Computed values

We ran DFT-HSE06 on La2Br5 (space group No. 11) and found that its maximum absolute site-projected moment within La spheres is 0.18 μB.
We ran DFT-r2SCAN on Mg5Rh2Au (space group No. 55) and found that its Im ε_inter at ħω = 0.5 eV is 106, its Im ε_inter at ħω = 0.75 eV is 52, its Im ε_inter at ħω = 1 eV is 30, its Im ε_inter at ħω = 1.25 eV is 19, its Im ε_inter at ħω = 1.5 eV is 14 and its Im ε_inter at ħω = 2 eV is 14.
When Ti2Ni5Cu (space group No. 139) is calculated with DFT-r2SCAN, the CIELAB lightness is 85, the a* value is 1, the b* (CIELAB color) is 1 and the colour coordinate C* (CIELAB) is 1.
When Ge3Si2O(PO4)6 (space group No. 163) is calculated with DFT-r2SCAN, the energy above the hull (EAH) is 0.0 meV/atom, the atomization energy per atom is 5.45 eV per atom and the theoretical density is 3.14 g/cm³.